Q: What does r2SCAN+rVV10 give for methanethiol adsorbed on amorphous Si3N4 with 4.3 NH2 and 4.3 NH per nm² (1.16 nm² cell) (remark: one patch of a glass that a learned potential made; the slab has a lower form)?
A: The shortest distance from the molecule's H to the surface's N is 1.98 Å, the shortest distance from the molecule's S to the surface's H is 2.46 Å and the net Bader charge of the adsorbed molecule is -0.04 e.